Calculated properties

The band of the bend of OH bonded to Si (mixed with the Si-O stretch of OH bonded to Si; motion of the slab's own bonds; the higher in wavenumber of 2 such; one mode per cell) at the reacting site before the step O-H* + O-Hf(NEtMe)3* → (O)2Hf(NEtMe)2* + HNEtMe (earlier: Hf(NEtMe)4 binds at O-H and loses NEtMe as HNEtMe) on amorphous SiO2 with 4.1 OH per nm² (1.5 nm² cell) was studied in r²SCAN+rVV10 (remark: not checked against measurements; one small patch, and a learned potential made the glass), where its infrared intensity (per cell, field normal to the surface) equals 0.2 km/mol.

The band of the rock of SiH3 bonded to Si (2 modes per cell) at the reacting site after the step Si2H6(g) → Si2H5* + H* (at the two atoms of one dimer (bare Si and bare Ge)) on otherwise H-covered Si(001)-2×1 (2.4 nm² cell) was studied in rev-vdW-DF2 (remark: not checked against measurements; the product may have lower forms), where its infrared intensity (per cell, field normal to the surface) equals 8.9 km/mol.